Si, substitutional aluminum paired with substitutional aluminum (Al_Si–Al_Si), charge -1, spin 1/2, about D3d symmetry, nucleus: Si with 4 Si at 2.36 Å, 4.37 Å from the atom with the most spin, mean of 6 alike / DD-PBE0 on HSE06 geometries / net spin on the atom (in its Voronoi cell): 0.000 electrons